First-principles data

Crystal & Space group & Case & Theory & Frequency below which heat is carried in 100 nm grains (50%) [cm-1] & Frequency below which heat is carried in 100 nm grains (90%) [cm-1] \\
\hline
10H-SiC & P3m1, No. 156 & temperature: 600 K & DFT-r2SCAN & 292 & 479 \\
ZnCoO3 & C2/c & at 600 K & r²SCAN+U & 68 & 208 \\
rhombohedral Bi$_6$TeO$_{12}$ & R-3, No. 148 & temperature: 300 K & r²SCAN+rVV10 & 42 & 158 \\
monoclinic CoBaN$_3$ & C2/m, No. 12 & temperature: 300 K & DFT-r2SCAN & 39 & 94 \\
In(SeO$_{3}$)Cl & Pbca & at 600 K & r²SCAN+rVV10 & 46 & 136 \\
Mg2ZnMnO4 & I-42m & at 600 K & r²SCAN+U & 114 & 257 \\
tetragonal TaO$_2$ & I4$_1$/a, No. 88 & temperature: 600 K & DFT-r2SCAN & 78 & 252 \\
BiMnInO6 & P-31c & at 300 K & r²SCAN+U & 80 & 234 \\
Cr2SnTeO8 & Cmmm & at 600 K & r²SCAN+U & 136 & 309 \\
AlAsO4 & Cmmm & at 300 K & DFT-r2SCAN & 209 & 450 \\
orthorhombic La$_3$SbO$_7$ & Cmcm, No. 63 & temperature: 300 K & DFT-r2SCAN & 88 & 363 \\
tetragonal SnGeO$_4$ & I4$_1$md, No. 109 & temperature: 300 K & DFT-r2SCAN & 125 & 308 \\
orthorhombic PtPdS$_2$ & Pmmm, No. 47 & temperature: 600 K & DFT-r2SCAN & 84 & 158 \\
monoclinic CaAu$_2$S$_4$O$_{16}$ & C2/m, No. 12 & temperature: 600 K & DFT-r2SCAN & 62 & 572 \\
orthorhombic NiLi$_2$O$_2$ & - & temperature: 600 K & r²SCAN+U & 156 & 300 \\
trigonal GeSiAsP & P3m1, No. 156 & temperature: 600 K & r²SCAN+rVV10 & 86 & 182 \\